Simulation summary

At the EAM (force field) level, FePd8Cu2 in C2/m shows a min. optical phonon freq. at Γ (imag. as negative) of 87.52 cm-1.
At the r2SCAN+D3(BJ) level, lutetium(III) sulfide (Lu2S3) in R-3m (+2% biaxial strain in the (0001) plane) shows a calculated lowest direct bandgap of 2.953 eV.
At the vdW-DF3-opt1 level, Ni2NbZrGe2 in Pmn21 shows a density of electronic states g(E) within roughly 0.4 eV on either side of the Fermi level of 0.567 states/eV per atom.
In the lab, Na (Im-3m) shows a bulk modulus of 6.8 GPa (300 K). At the GGA-PBEsol level, Na in Im-3m shows a bulk elastic modulus of 8 GPa.
At the GGA-PBEsol level, CrMo6V in Cmmm shows a min. optical phonon freq. at Γ (imag. as negative) of 165.0 cm-1.
According to r2SCAN meta-GGA, BiSn4Ga2As in Aem2 has a density of electronic states g(E) within roughly 0.4 eV on either side of the Fermi level of 0.121 states/eV per atom, a Voigt–Reuss–Hill shear modulus of 22.96 GPa, a Young's modulus E in the Hill approximation of 58.87 GPa, a highest Γ-point phonon frequency of the simulation cell of 228.1 cm-1, a ΔE relative to the I-4 configuration of 11.10 meV per atom and a Hill-averaged Poisson ratio of 0.282.
According to HSEsol, Sn4Ni3 in C2/m (remark: doubtful: the average over energy may be far from the value at the Fermi level itself, and can even change the other way) has a density of electronic states g(E) within roughly 0.2 eV on either side of the Fermi level of 0.310 states/eV per atom.
According to HSE06 hybrid DFT, Al3CuPtNi in Pmm2 (at 7.5 GPa) has a calculated VBM–CBM gap of 0.00 eV.
At the r2SCAN+rVV10 level, TiS3 in Cmcm (remark: doubtful: it includes the strain energy of another functional's geometry) shows a heat of formation of -1.23 eV per atom.
According to GGA-PBEsol, ScInN2 in Pmc21 (on the lattice of InGaN2) has a polycrystalline transverse sound velocity of 2.290 km s⁻¹ and a θD^el of 327.2 K.
According to PBEsol+DMFT, SnCo7FeTa3 in R3m (at 3 GPa) has a calculated VBM–CBM gap of 0.00 eV.
At the PET-OMat-S (machine-learned potential) level, Al4Pd5Sc in P4/mmm shows a volume per atom of 15.3 Å³ per atom.
According to GGA-PBEsol, Ca6LiNa2N3S3 in C2/m has a directional harmonic mean hole mass ⟨1/mh*⟩⁻¹ of 0.543 m0.
At the GGA-PBEsol level, MoVO2 in R-3m shows a heat of formation of -1.63 eV per atom.
According to WC, FePTe in P21/c (remark: doubtful) has a directional harmonic mean hole mass ⟨1/mh*⟩⁻¹ of 1.864 m0.
According to HSE06 hybrid DFT, Zn5CaSe2Te4 in P3m1 has a calculated VBM–CBM gap of 1.59 eV.